Computed values

Formula  Space group  System  Theory  Remark  Conduction-band effective mass [m0]
cubic perovskite BaZrO₃  -  -  PW91  -  0.51
Cd2 Mg1 O6 Zn3  #156  -  DFT (PBE)  doubtful: the gap is so narrow that the bands may be inverted  0.13
C2 Ga1 V1  #156  -2.25% [0001] uniaxial strain, lateral dimensions fixed  DFT (PBE)  -  9.11
Mg2 O3 Zn1  #164  (112̄0)-plane biaxial strain: -1%  WC  -  0.31
Sr2CaTi3O9  P4/mmm  at 3 GPa  DFT (PBEsol)  -  0.53
Be2YN2Cl  P-6m2  +1.6% biaxial strain in the (0001) plane  DFT (PBE)  -  1.11
Al2 N1 P1  #115  keeping the Ga₂NP lattice  DFT (PBE)  -  0.22
Ga1 In1 O3  #161  -  PW91  -  0.19
S1 Se8 Te1 Zn10  #8  -  TPSS  -  0.12
La2 O6 Sc1 Y1  #156  -  AM05  -  1.59
Ge1 Si11  #5  -  DFT (PBEsol)  doubtful  0.26
O6 Sn1 Sr2 Ti1  #83  (110)-plane biaxial strain: -2.25%  DFT (PBE)  -  0.47
Na2TaNbO6  P4/mmm  -  WC  doubtful  0.40
Ge3 Mg1 O4  #99  -  revTPSS  -  0.44
Cl6 Pb2 Sr1  #139  -  DFT (PBE)  -  1.02
chalcopyrite LiInTe₂  -  -  DFT (PBE)  -  0.20